Simulation summary

Pd2AuAgSn (P3m1) was studied in HSE06 (remark: doubtful: it includes the strain energy of another functional's geometry), where its formation energy equals -0.29 eV/atom.
tetragonal Nb2TaMo3 (P4mm) was studied in TM, where its formation energy equals -0.12 eV/atom.
orthorhombic WGe5C6 (C222) was studied in PET-OMat-S (machine-learned potential), where its volume equals 12.6 Å³/atom.
Within SCAN+rVV10, trigonal CaZn3SSe3 (P3m1) (remark: doubtful: the cell isn't fully relaxed) is found to have a mean electron effective mass of 0.17 m_e.
trigonal Y2ZrN3 (P-3m1) was studied in PET-OMAD-S (machine-learned potential) (remark: without LO-TO splitting), where its highest zone-center phonon frequency equals 509 cm-1.
Within HSE06, orthorhombic GaAl2P2Sb (Imm2) is found to have a formation energy of -0.47 eV/atom.
MoZn2Al (P4/mmm) was studied in HISS, where its calculated band gap equals 0.00 eV.
trigonal Cu2TiP2 (P-3m1) was studied in HSE06, where its density of states within about 0.2 eV of the Fermi level equals 0.110 states/eV per atom.
Within r2SCAN, monoclinic HfMnAu4 (C2/m) is found to have a volume of 17.7 Å³/atom.
Within HSE06, Li2AgBiS4 (I-42m) is found to have a calculated smallest direct gap of 1.447 eV and a hole mass (harmonic mean over directions) of 0.707 m_e.
Within Stillinger-Weber (force field), monoclinic Hg3STeSe (Cc) is found to have a transverse speed of sound in a polycrystal of 1.495 km/s and an elastic Debye temperature of 163.2 K.
Within GLLB-SC, orthorhombic K2Na2TiTe4 (C222) (+2% biaxial strain in the (100) plane, other dimensions held) is found to have a calculated smallest direct gap of 2.483 eV.
hexagonal dinickel germanide (P63/mmc) was studied in r²SCAN+rVV10, where its density of states within about 0.2 eV of the Fermi level equals 0.577 states/eV per atom.
Within RS-DDH, monoclinic Mg4AsPN6 (Cm) is found to have a calculated band gap of 5.13 eV.
Within LAK, tetragonal RbK2H2F (I4/mmm) (+0.75% biaxial strain in the (001) plane) is found to have a calculated band gap of 4.20 eV.
Ga3NPAs (Imm2) was studied in HSE06, where its calculated smallest direct gap equals 0.625 eV.
tetragonal Mg2NiAg (P4/mmm) was studied in PBEsol, where its density of states within about 0.2 eV of the Fermi level equals 0.452 states/eV per atom, its mean Fermi velocity equals 6.665 10⁵ m/s, its shear modulus (Hill average) equals 32.20 GPa, its Young's modulus (Hill average) equals 85.52 GPa, its elastic constant C11 equals 114.4 GPa and its elastic constant C12 equals 61.94 GPa.
Within r2SCAN, monoclinic Pb2HgSn3Se6 (C2/m) (-3% uniaxial strain along [010], other dimensions held) is found to have a lowest optical phonon at the zone centre (negative if imaginary) of -37.83 cm⁻¹.
Within PBEsol, rhombohedral Cd2HgBe2Se5 (R3m) (on the lattice of Cd2HgBe2S5) (remark: without LO-TO splitting) is found to have a highest zone-center phonon frequency of 597 cm-1.
Within PBEsol, wurtzite zinc telluride (P63mc) (+2.4% biaxial strain in the (10-10) plane, other dimensions held) is found to have a lowest optical phonon at the zone centre (negative if imaginary) of 42.87 cm⁻¹.
Within r2SCAN, tetragonal CaRuAl2 (P4/mmm) is found to have a formation energy of -0.48 eV/atom.
Within HSE06, Ca2CuAl7 (P4mm) is found to have a formation energy of -0.28 eV/atom.
Within PBEsol, rhombohedral ordered Cd0.75Hg0.25SbP (R3m) is found to have a bulk modulus of 48 GPa.
orthorhombic Mn2SnS4 (Cmmm) was studied in PBEsol+DMFT, where its largest lasting moment of a d shell in the paramagnet equals 4.774 μB and its largest instantaneous moment of a d shell equals 4.797 μB.